{"formula": "YGe2", "sg": "Cmmm", "xc": "DFT-r2SCAN", "spectral reflectance R(λ) at 450 nm [%]": 52, "spectral reflectance R(λ) at 550 nm [%]": 56, "spectral reflectance R(λ) at 633 nm [%]": 61, "spectral reflectance R(λ) at 650 nm [%]": 62}
{"formula": "V5MoAl2", "sg": "P-4m2", "xc": "DFT-r2SCAN", "spectral reflectance R(λ) at 450 nm [%]": 57, "spectral reflectance R(λ) at 550 nm [%]": 60, "spectral reflectance R(λ) at 633 nm [%]": 62, "spectral reflectance R(λ) at 650 nm [%]": 62}
{"formula": "LaBa2S3", "sg": "C2/m", "xc": "r2SCAN+rVV10", "spectral reflectance R(λ) at 450 nm [%]": 11, "spectral reflectance R(λ) at 550 nm [%]": 6, "spectral reflectance R(λ) at 633 nm [%]": 5, "spectral reflectance R(λ) at 650 nm [%]": 5}
{"formula": "Ti2Zr2N3", "sg": "C2/m", "xc": "DFT-r2SCAN", "spectral reflectance R(λ) at 450 nm [%]": 54, "spectral reflectance R(λ) at 550 nm [%]": 54, "spectral reflectance R(λ) at 633 nm [%]": 51, "spectral reflectance R(λ) at 650 nm [%]": 51}
{"formula": "CaNi4As2", "sg": "P42/mnm", "xc": "DFT-r2SCAN", "spectral reflectance R(λ) at 450 nm [%]": 47, "spectral reflectance R(λ) at 550 nm [%]": 52, "spectral reflectance R(λ) at 633 nm [%]": 52, "spectral reflectance R(λ) at 650 nm [%]": 53}
{"formula": "Al2Ni4Y2Ca", "sg": "C2/m", "xc": "DFT-r2SCAN", "spectral reflectance R(λ) at 450 nm [%]": 53, "spectral reflectance R(λ) at 550 nm [%]": 51, "spectral reflectance R(λ) at 633 nm [%]": 55, "spectral reflectance R(λ) at 650 nm [%]": 55}
{"formula": "La3AgIn2", "sg": "P4/mmm", "xc": "DFT-r2SCAN", "spectral reflectance R(λ) at 450 nm [%]": 54, "spectral reflectance R(λ) at 550 nm [%]": 60, "spectral reflectance R(λ) at 633 nm [%]": 60, "spectral reflectance R(λ) at 650 nm [%]": 60}
{"formula": "Hf3Mg", "sg": "I4/mmm", "xc": "DFT-r2SCAN", "spectral reflectance R(λ) at 450 nm [%]": 54, "spectral reflectance R(λ) at 550 nm [%]": 58, "spectral reflectance R(λ) at 633 nm [%]": 56, "spectral reflectance R(λ) at 650 nm [%]": 57}
{"formula": "RhNbCa", "sg": "P4/nmm", "xc": "r2SCAN+rVV10", "spectral reflectance R(λ) at 450 nm [%]": 53, "spectral reflectance R(λ) at 550 nm [%]": 61, "spectral reflectance R(λ) at 633 nm [%]": 59, "spectral reflectance R(λ) at 650 nm [%]": 57}
{"formula": "Sr2Sn2N", "sg": "P21/m", "xc": "r2SCAN+rVV10", "spectral reflectance R(λ) at 450 nm [%]": 41, "spectral reflectance R(λ) at 550 nm [%]": 37, "spectral reflectance R(λ) at 633 nm [%]": 38, "spectral reflectance R(λ) at 650 nm [%]": 38}
{"formula": "Nb2Ti2BaO6", "sg": "P4/mmm", "xc": "r2SCAN+U", "spectral reflectance R(λ) at 450 nm [%]": 36, "spectral reflectance R(λ) at 550 nm [%]": 41, "spectral reflectance R(λ) at 633 nm [%]": 39, "spectral reflectance R(λ) at 650 nm [%]": 40}
{"formula": "Bi2SmLi3", "sg": "P-3m1", "xc": "DFT-r2SCAN", "spectral reflectance R(λ) at 450 nm [%]": 44, "spectral reflectance R(λ) at 550 nm [%]": 40, "spectral reflectance R(λ) at 633 nm [%]": 45, "spectral reflectance R(λ) at 650 nm [%]": 46}
{"formula": "Zr2CoGa8", "sg": "P4/mmm", "xc": "DFT-r2SCAN", "spectral reflectance R(λ) at 450 nm [%]": 51, "spectral reflectance R(λ) at 550 nm [%]": 56, "spectral reflectance R(λ) at 633 nm [%]": 54, "spectral reflectance R(λ) at 650 nm [%]": 54}
{"formula": "Zn3CuZr2", "sg": "P6_3/mmc", "xc": "DFT-r2SCAN", "spectral reflectance R(λ) at 450 nm [%]": 48, "spectral reflectance R(λ) at 550 nm [%]": 53, "spectral reflectance R(λ) at 633 nm [%]": 57, "spectral reflectance R(λ) at 650 nm [%]": 59}
{"formula": "Zn4CuBa", "sg": "C2/m", "xc": "DFT-r2SCAN", "spectral reflectance R(λ) at 450 nm [%]": 63, "spectral reflectance R(λ) at 550 nm [%]": 65, "spectral reflectance R(λ) at 633 nm [%]": 63, "spectral reflectance R(λ) at 650 nm [%]": 63}
{"formula": "Rh2SnSi", "sg": "P21/c", "xc": "DFT-r2SCAN", "spectral reflectance R(λ) at 450 nm [%]": 46, "spectral reflectance R(λ) at 550 nm [%]": 47, "spectral reflectance R(λ) at 633 nm [%]": 47, "spectral reflectance R(λ) at 650 nm [%]": 47}
{"formula": "Cr2InS4", "sg": "Fd-3m", "xc": "DFT-r2SCAN", "spectral reflectance R(λ) at 450 nm [%]": 28, "spectral reflectance R(λ) at 550 nm [%]": 24, "spectral reflectance R(λ) at 633 nm [%]": 21, "spectral reflectance R(λ) at 650 nm [%]": 21}
{"formula": "YRhPd2Ga4", "sg": "R-3m", "xc": "DFT-r2SCAN", "spectral reflectance R(λ) at 450 nm [%]": 44, "spectral reflectance R(λ) at 550 nm [%]": 48, "spectral reflectance R(λ) at 633 nm [%]": 54, "spectral reflectance R(λ) at 650 nm [%]": 55}
{"formula": "SrPd4Si", "sg": "Pmma", "xc": "DFT-r2SCAN", "spectral reflectance R(λ) at 450 nm [%]": 52, "spectral reflectance R(λ) at 550 nm [%]": 57, "spectral reflectance R(λ) at 633 nm [%]": 58, "spectral reflectance R(λ) at 650 nm [%]": 59}
{"formula": "Sc2Zr2Ag", "sg": "I4/mmm", "xc": "DFT-r2SCAN", "spectral reflectance R(λ) at 450 nm [%]": 52, "spectral reflectance R(λ) at 550 nm [%]": 53, "spectral reflectance R(λ) at 633 nm [%]": 60, "spectral reflectance R(λ) at 650 nm [%]": 61}
{"formula": "RuS", "sg": "P4/nmm", "xc": "r2SCAN+rVV10", "spectral reflectance R(λ) at 450 nm [%]": 45, "spectral reflectance R(λ) at 550 nm [%]": 47, "spectral reflectance R(λ) at 633 nm [%]": 42, "spectral reflectance R(λ) at 650 nm [%]": 42}
{"formula": "IrMgY", "sg": "Pnma", "xc": "DFT-r2SCAN", "spectral reflectance R(λ) at 450 nm [%]": 53, "spectral reflectance R(λ) at 550 nm [%]": 55, "spectral reflectance R(λ) at 633 nm [%]": 56, "spectral reflectance R(λ) at 650 nm [%]": 56}
{"formula": "AlGaAu5", "sg": "Imma", "xc": "DFT-r2SCAN", "spectral reflectance R(λ) at 450 nm [%]": 69, "spectral reflectance R(λ) at 550 nm [%]": 77, "spectral reflectance R(λ) at 633 nm [%]": 81, "spectral reflectance R(λ) at 650 nm [%]": 82}
{"formula": "Rh2Ca3Ba2", "sg": "C2/m", "xc": "DFT-r2SCAN", "spectral reflectance R(λ) at 450 nm [%]": 51, "spectral reflectance R(λ) at 550 nm [%]": 52, "spectral reflectance R(λ) at 633 nm [%]": 52, "spectral reflectance R(λ) at 650 nm [%]": 52}
{"formula": "Cu2Sr2AsP", "sg": "P-6m2", "xc": "DFT-r2SCAN", "spectral reflectance R(λ) at 450 nm [%]": 44, "spectral reflectance R(λ) at 550 nm [%]": 47, "spectral reflectance R(λ) at 633 nm [%]": 43, "spectral reflectance R(λ) at 650 nm [%]": 42}
{"formula": "CuY2N", "sg": "Cmcm", "xc": "DFT-r2SCAN", "spectral reflectance R(λ) at 450 nm [%]": 41, "spectral reflectance R(λ) at 550 nm [%]": 36, "spectral reflectance R(λ) at 633 nm [%]": 37, "spectral reflectance R(λ) at 650 nm [%]": 38}
{"formula": "Ba4Sb2F", "sg": "I4/mmm", "xc": "r2SCAN+rVV10", "spectral reflectance R(λ) at 450 nm [%]": 35, "spectral reflectance R(λ) at 550 nm [%]": 37, "spectral reflectance R(λ) at 633 nm [%]": 29, "spectral reflectance R(λ) at 650 nm [%]": 27}
{"formula": "TiZn2Si", "sg": "P4/mmm", "xc": "DFT-r2SCAN", "spectral reflectance R(λ) at 450 nm [%]": 50, "spectral reflectance R(λ) at 550 nm [%]": 50, "spectral reflectance R(λ) at 633 nm [%]": 49, "spectral reflectance R(λ) at 650 nm [%]": 49}
{"formula": "HoAsS", "sg": "Pnma", "xc": "DFT-r2SCAN", "spectral reflectance R(λ) at 450 nm [%]": 35, "spectral reflectance R(λ) at 550 nm [%]": 45, "spectral reflectance R(λ) at 633 nm [%]": 50, "spectral reflectance R(λ) at 650 nm [%]": 51}
{"formula": "hexagonal CuSe", "xc": "DFT-r2SCAN", "spectral reflectance R(λ) at 450 nm [%]": 21, "spectral reflectance R(λ) at 550 nm [%]": 34, "spectral reflectance R(λ) at 633 nm [%]": 27, "spectral reflectance R(λ) at 650 nm [%]": 25}
{"formula": "Sn3RhRu2Sc3", "sg": "P-62m", "xc": "DFT-r2SCAN", "spectral reflectance R(λ) at 450 nm [%]": 51, "spectral reflectance R(λ) at 550 nm [%]": 45, "spectral reflectance R(λ) at 633 nm [%]": 47, "spectral reflectance R(λ) at 650 nm [%]": 45}
{"formula": "Pd6YGe4", "sg": "P-6m2", "xc": "DFT-r2SCAN", "spectral reflectance R(λ) at 450 nm [%]": 49, "spectral reflectance R(λ) at 550 nm [%]": 53, "spectral reflectance R(λ) at 633 nm [%]": 49, "spectral reflectance R(λ) at 650 nm [%]": 49}